DFT results

Within DFT-r2SCAN, an interstitial oxygen atom neighboring an interstitial fluorine atom in Si (spin-polarized, total moment 0 μB at charge state +1 and 1 μB at charge state 0) (remark: one charge is never the lowest (negative U); such values missed their lab check) is found to have a relaxation energy (charge +1, from the geometry of charge 0) of 0.49 eV, a Huang Rhys factor (charge +1, from the geometry of charge 0) of 12, an effective phonon energy (charge +1, along the +1/0 configuration coordinate) of 39 meV, an effective phonon energy (charge 0, along the +1/0 configuration coordinate) of 20 meV and an emission width at 0 K (hole capture at charge 0) of 0.19 eV. Within DFT-r2SCAN, a silicon-on-carbon antisite neighboring germanium incorporated on the silicon sublattice in 4H-SiC (space group P6<sub>3</sub>mc) (hk configuration, Si(h) and C(k) sites, total magnetic moment 1 μ_B for q = +1 and 0 μ_B for q = 0) (remark: the same atoms are lower as another defect; such values missed their lab check) is found to have a relaxation energy (charge +1, from the geometry of charge 0) of 0.19 eV, a Huang Rhys factor (charge +1, from the geometry of charge 0) of 2.6, an effective phonon energy (charge +1, along the +1/0 configuration coordinate) of 52 meV, a relaxation energy (charge 0, from the geometry of charge +1) of 0.27 eV, a Huang Rhys factor (charge 0, from the geometry of charge +1) of 3.6 and an effective phonon energy (charge 0, along the +1/0 configuration coordinate) of 63 meV. Fluorine incorporated on the oxygen sublattice neighboring carbon incorporated on the oxygen sublattice in low quartz (SiO<sub>2</sub>) (N↑ − N↓ equivalent to 1 μB at q = +2 and 0 μB at q = +1, higher-lying local minimum at q = +1) was studied in DFT-HSE06 (remark: one charge is never the lowest (negative U); the pair isn't bound at some charges; such values missed their lab check), where its relaxation energy (charge +2, from the geometry of charge +1) equals 2.33 eV and its relaxation energy (charge +1, from the geometry of charge +2) equals 2.29 eV. Within DFT-HSE06, a nitrogen–aluminum divacancy in AlN (N↑ − N↓ equivalent to 1 μB at q = +1 and 0 μB at q = 0, higher-lying local minimum at q = 0) (remark: such values missed their lab check) is found to have a relaxation energy (charge +1, from the geometry of charge 0) of 0.69 eV, a Huang Rhys factor (charge +1, from the geometry of charge 0) of 11, an effective phonon energy (charge +1, along the +1/0 configuration coordinate) of 55 meV, a relaxation energy (charge 0, from the geometry of charge +1) of 0.81 eV, a Huang Rhys factor (charge 0, from the geometry of charge +1) of 12 and an effective phonon energy (charge 0, along the +1/0 configuration coordinate) of 60 meV. C on O's site next to La on Hf's site in monoclinic HfO2 (space group P21/c) (on the O site with 3 Hf neighbours at a mean 2.08 Å, net spin 2 μB at charge +1 and 1 μB at charge 0, in a metastable form at charge 0) was studied in DFT-r2SCAN (remark: it has rearranged away from the named sites; one charge is never the lowest (negative U); such values missed their lab check), where its relaxation energy (charge +1, from the geometry of charge 0) equals 1.16 eV, its Huang Rhys factor (charge +1, from the geometry of charge 0) equals 38, its effective phonon energy (charge +1, along the +1/0 configuration coordinate) equals 25 meV, its relaxation energy (charge 0, from the geometry of charge +1) equals 1.01 eV, its Huang Rhys factor (charge 0, from the geometry of charge +1) equals 32 and its effective phonon energy (charge 0, along the +1/0 configuration coordinate) equals 26 meV. As on Al's site in alpha-Al2O3 (space group R-3c) (net spin 0 μB at charge -2 and 1 μB at charge -3) was studied in DFT-r2SCAN (remark: one charge is never the lowest (negative U); such values missed their lab check), where its relaxation energy (charge -2, from the geometry of charge -3) equals 2.02 eV, its Huang Rhys factor (charge -2, from the geometry of charge -3) equals 44, its effective phonon energy (charge -2, along the -2/-3 configuration coordinate) equals 40 meV, its effective phonon energy (charge -3, along the -2/-3 configuration coordinate) equals 38 meV and its emission width at 0 K (hole capture at charge -3) equals 0.73 eV. A gallium-site vacancy neighboring sulfur incorporated on the oxygen sublattice in monoclinic Ga<sub>2</sub>O<sub>3</sub> (Ga site with 4 O neighbours at a mean 1.84 Å and O site with 3 Ga neighbours at a mean 1.87 Å, magnetic moment 0 μ_B at q = +3 and 1 μ_B at q = +2) was studied in HISS (remark: it has rearranged away from the named sites; the same atoms are lower as another defect; one charge is never the lowest (negative U); such values missed their lab check), where its relaxation energy (charge +3, from the geometry of charge +2) equals 1.76 eV, its Huang Rhys factor (charge +3, from the geometry of charge +2) equals 88, its effective phonon energy (charge +3, along the +3/+2 configuration coordinate) equals 17 meV and its effective phonon energy (charge +2, along the +3/+2 configuration coordinate) equals 23 meV.